Calculated properties

When Ti4HfGe3 (I4/mcm) is calculated with r²SCAN, the density is 7.341 g/cm3, the mean nearest-neighbor separation is 2.627 Å, the lattice parameter a is 10.10 Å, the cell length c is 5.216 Å and the mean nearest-neighbour (NN) distance of hafnium for a coordination number of 6 is 2.685 Å.
We ran r²SCAN on the neutral point defect Va(Zr) in face-centered cubic Zr (27-atom supercell, referenced to the pure elements) and found that its ΔEf is 2.24 eV. In experiments on Zr (β (bcc), Im-3m), the vacancy formation energy is 1.75 eV.
When La3Sb2S (P-3m1) is calculated with MS-PBEl, the electronic DOS in a window of about ±0.4 eV centered on the Fermi energy is 0.348 states/eV per atom.
We ran PBEsol on La2Cu4Ga3Sn (C222) and found that its electronic DOS in a window of about ±0.4 eV centered on the Fermi energy is 0.548 states/eV per atom.
When the (110) surface of AuInSb (F-43m) (9.4 Å film) is calculated with HSE06, the vacuum work function is 4.30 eV.
When the point defect Bi(Ta) in TiTaMoRu (F-43m) (substituted fraction x = 1/8) is calculated with r²SCAN, the lattice parameter a is 6.314 Å, the average distance from the impurity site to the 8 nearest atoms is 2.797 Å and the volumetric strain based on volume per atom is 1.167 %.
We ran TPSS on TiNbRuAl5 (P4/mmm) and found that its average volume per atom is 15.3 Å^3/atom.
We ran r2SCAN+SOC on Ag substituting for Pt in ThPt4Ge12 (Im-3) (1 in 8) (remark: doubtful: it includes the strain energy of another functional's geometry) and found that its substitution energy is 2.07 eV.
When LaNiO6I (11-20) (P312) (film thickness 5.2 Å) is calculated with PBEsol+DMFT, the largest paramagnetic-state d-shell local moment at long times is 0.226 μ_B and the largest unscreened (instantaneous) d-shell local moment is 1.275 μ_B.
When the point defect Te(Cl) in NaCl (Immm) (+0.75% (110) epitaxial strain, dopant fraction 1/16) is calculated with PBE0@PBE, the calculated largest gap near EF is 3.045 eV, the calculated E_LUMO − E_HOMO is 2.035 eV, the net magnetic moment of the simulation cell (spin only) is 1 μ_B and the maximum local spin moment is 0.342 μ_B. When undoped NaCl (phase not stated) is measured, the band gap is 9.0 eV (84 K).
When V3Se4 (0001) (P6_3/m) (film thickness 5.0 Å) is calculated with PBEsol, the surface energy is 0.94 J/m².
We ran HSE06 on Co substituting for Fe in Sc3FeSi3 (C2/m) (1 in 6) (remark: doubtful: it includes the strain energy of another functional's geometry) and found that its substitution energy is -1.18 eV.
When V10Co (110) (C2/m) (film thickness 7.7 Å) is calculated with OFR2, the electronic DOS in a window of about ±0.2 eV centered on the Fermi energy is 1.246 states/eV per atom.
When the neutral point defect Va(As) (next to 3 Os and 6 Zr) in ZrOsAs (P31m) (periodic cell with 27 atoms) is calculated with HSE06, the electronic DOS in a window of about ±0.4 eV centered on the Fermi energy is 0.265 states/eV per atom.
We ran HSE12 on the neutral point defect Va(Ni) in Mo2NiAl5 (P4/mmm) (periodic cell with 32 atoms) and found that its electronic DOS in a window of about ±0.4 eV centered on the Fermi energy is 0.109 states/eV per atom, its DOS spin polarization near EF is 9.53 %, its net magnetic moment of the simulation cell (spin only) is 2.05 μ_B and its maximum local spin moment is 0.924 μ_B.
When the neutral point defect Va(In) (site 4 of 5) in In5Al3Sb8 (Pm) (32-atom supercell, referenced to the pure elements) is calculated with r²SCAN (remark: doubtful), the ΔEf is 2.75 eV.
We ran vdW-DF3-opt2 on a neutral Se vacancy (site 7 of 7) in a sheet of Hf2Ti2Se7Te (36-atom cell) and found that its electronic DOS in a window of about ±0.4 eV centered on the Fermi energy is 0.432 states/eV per atom.
We ran PBEsol on MoPtPdNi (110) (P4mm) (film thickness 5.7 Å) and found that its vacuum work function is 5.01 eV.
When CoPdSb2 (P-3m1) is calculated with r²SCAN, the electronic DOS in a window of about ±0.4 eV centered on the Fermi energy is 0.569 states/eV per atom.
We ran r²SCAN on the point defect Au(Pd) in CaMgPd2Ga2 (P-3m1) (substituted fraction x = 1/12) and found that its lattice parameter a is 4.382 Å, its cell length c is 6.895 Å, its average distance from the impurity site to the 7 nearest atoms is 2.785 Å and its volumetric strain based on volume per atom is 0.500 %.
We ran AM05 on Bi substituting for Te in ZnInAsTe (R3m) (1 in 7) (remark: doubtful) and found that its net magnetic moment of the simulation cell (spin only) is 0.221 μ_B and its maximum local spin moment is 0.059 μ_B.
We ran r²SCAN on MnFe3Co3 (11-20) (R3m) (film thickness 3.7 Å) (remark: doubtful) and found that its vacuum work function is 3.90 eV.
We ran HSE06 on a neutral Ag-on-Au antisite in Au2AgAl (P4/mmm) (32-atom cell) and found that its electronic DOS in a window of about ±0.4 eV centered on the Fermi energy is 0.249 states/eV per atom.
When In2Ga2P3As (11-20) (P3m1) (film thickness 4.0 Å) is calculated with r2SCAN+D3(BJ), the calculated electronic band gap is 2.17 eV.
When the (10-10) surface of ZrNi2Sn (P63/mmc) (11.0 Å film) is calculated with r2SCAN+rVV10, the vacuum work function is 3.76 eV.
When TiTa2W4 (C2/m) is calculated with PBEsol+DMFT, the largest paramagnetic-state d-shell local moment at long times is 0.106 μ_B, the largest unscreened (instantaneous) d-shell local moment is 1.597 μ_B and the m*/m_band is 1.032.
We ran HSE06 on Au8CuGe2 (010) (C2/m) (film thickness 10.6 Å) and found that its electronic DOS in a window of about ±0.2 eV centered on the Fermi energy is 0.287 states/eV per atom.
When the point defect P(S) in Na2BeS2 (C2/c) (substituted fraction x = 1/12) is calculated with EV93, the net magnetic moment of the simulation cell (spin only) is 1.006 μ_B and the maximum local spin moment is 0.325 μ_B.
We ran PBEsol+SOC on CeCuOTe (100) (P4/nmm) (film thickness 8.1 Å) and found that its total magnetic moment per atom is 0.24 μB/atom.
We ran PBEsol on LaCuIn (P-62m) and found that its formation energy per atom is -0.40 eV per atom.
We ran PBEsol on the point defect Sr(La) in La2PdO2 (I4/mmm) (substituted fraction x = 1/10) and found that its substitution energy is 1.37 eV.
When Mg2Cd4Se2S3Te (Cm) is calculated with PET-OMAD-S (machine-learned potential), the VRH shear modulus G is 15.01 GPa, the Young's modulus (Voigt–Reuss–Hill average) is 40.99 GPa, the largest normal-mode wavenumber at the simulation cell's Brillouin-zone center is 348.1 cm^-1, the alloy formation enthalpy from the Cm parent compounds Mg2Cd4Se5Te and Mg2Cd4S5Te is -2.932 meV per atom, the Poisson's ratio (Hill) is 0.365 and the longitudinal sound speed in the polycrystalline material is 3.937 km/s.